[DFT-LDA] VO2(R): magnetization M = 0.3 μ_B/atom
[r2SCAN meta-GGA] Tl2FeF5 (C2/c): magnetization M = 0.0 μ_B/atom
[r2SCAN meta-GGA] cubic WNi2Al (Fm-3m, #225), at the lattice parameters of TiNi2Al: magnetization M = 0.0 μ_B/atom
[DFT-LDA] MoVS4 (P-3m1), +1% uniaxial strain along [1-100], other dimensions held: magnetization M = 0.0 μ_B/atom